1. monoclinic MgAgAlSe3 (Cm), uniaxial [010] strain of -3%: r2SCAN meta-GGA average electron effective mass 0.18 m_e
2. hexagonal BaGeTeO6 (P-6c2): mBJ average electron effective mass 0.75 m_e
3. Cs2Rb2KCuAs2 (R-3m), on the lattice of Cs2Rb2KCuSb2: r2SCAN meta-GGA average electron effective mass 0.20 m_e
4. PbCl2-type cadmium fluoride, under biaxial strain of +3% in the (010) plane, other dimensions fixed: BEEF-vdW average electron effective mass 0.37 m_e; vs lab value: unstrained CdF2 (Fm-3m): electron mass 0.4 m_e
5. γ-selenium dioxide (Pmc2_1), under +5.4% shear between [001] and [100]: rev-vdW-DF2 average electron effective mass 0.89 m_e
6. C2H6Cl5TaTe (Cmc21), at 4 GPa: HLE17 (remark: doubtful) average electron effective mass 4.47 m_e
7. rhombohedral boron nitride, at 3 GPa: rVV10 average electron effective mass 0.49 m_e
8. orthorhombic RbKC2O2 (Cmcm): TASK average electron effective mass 0.73 m_e
9. BiOI, sheet, +2.25% biaxial strain in its plane: rSCAN average electron effective mass 0.19 m_e
10. rhombohedral In3Al5PAs7 (R3m): r2SCAN meta-GGA average electron effective mass 0.10 m_e
11. trigonal Hf2CN4 (P-3m1), under biaxial strain of +3% in the (0001) plane, other dimensions fixed: GLLB-SC average electron effective mass 0.90 m_e
12. Cu4Cd2SiGeS8 (Amm2), on the lattice of Cu4Zn2SiGeS8: DFT (PBEsol) average electron effective mass 0.16 m_e